{"formula": "amorphous HfO₂ with 6.7 × 10¹⁴ F atoms/cm²", "case": "reaction F* + SiMe3(NMe2) → NMe2* + SiMe3F (SiMe3(NMe2) = (dimethylamino)trimethylsilane), 1.19 nm² surface unit cell", "xc": "rev-vdW-DF2//r2SCAN+rVV10", "remark": "not checked against measurements; one patch of a glass that a learned potential made; the slab has a lower form", "ΔE_r for forming the adsorbed products from the non-interacting reactants [eV]": -0.29, "reaction energy from the separated reactants to the separated products [eV]": 0.02, "product desorption energy [eV]": 0.31}